Computed values

We ran HSE06 on interstitial H in AgZn2AlTe4 (I-42m) and found that its ε(-/+) − E$_{v}$ is 0.97 eV and its E$_{c}$ − ε(-/+) is 1.11 eV.
We ran r²SCAN+rVV10 with HSE06 band edges on Si vacancy in BaGeSiS4 (P21/m) and found that its ε(+/2+) − E$_{v}$ is 0.57 eV, its E$_{c}$ − ε(+/2+) is 2.83 eV, its ε(0/+) − E$_{v}$ is 0.65 eV, its E$_{c}$ − ε(0/+) is 2.75 eV, its ε(2-/0) − E$_{v}$ is 1.77 eV and its E$_{c}$ − ε(2-/0) is 1.63 eV.
When an arsenic-site vacancy in Hg$_{2}$(AsO$_{4}$)F (C2/c) is calculated with r²SCAN with HSE06 band edges (remark: further charges may be stable), the ε(2-/-) − E$_{v}$ is 2.18 eV and the E$_{c}$ − ε(2-/-) is 0.03 eV.
When a samarium-on-lanthanum substitution in tetragonal LaOF (P4/nmm) is calculated with r²SCAN with HSE06 band edges (remark: 4f levels left out), the ε(-/0) − E$_{v}$ is 5.54 eV and the E$_{c}$ − ε(-/0) is 0.83 eV.
When a germanium-on-gallium substitution adjacent to an iron-on-gallium substitution in beta-Ga$_{2}$O$_{3}$ is calculated with PBE0, the ε(+/2+) − E$_{v}$ is 0.74 eV and the ε(0/+) − E$_{v}$ is 3.71 eV.
We ran HSE06 on an ytterbium-on-sodium substitution in Na$_{4}$GeO$_{4}$ (P-1) (Wyckoff position 2i (0.26, 0.24, 0.01)) (remark: further charges may be stable) and found that its ε(+/2+) − E$_{v}$ is 2.69 eV and its E$_{c}$ − ε(+/2+) is 1.97 eV.
We ran r²SCAN with HSE06 band edges on a selenium-site vacancy in Cs$_{3}$B$_{6}$H$_{12}$Se$_{4}$Br (P6$_{3}$mc) (on the 2b lattice site, (x, y, z) = (1/3, 2/3, 0.28)) (remark: further charges may be stable) and found that its ε(0/+) − E$_{v}$ is 0.35 eV and its E$_{c}$ − ε(0/+) is 5.27 eV.
We ran DD-RSH-CAM on C on As's site in Cd2SnSiAs4 (I-4) and found that its ε(-/0) − E$_{v}$ is 0.02 eV and its E$_{c}$ − ε(-/0) is 0.97 eV.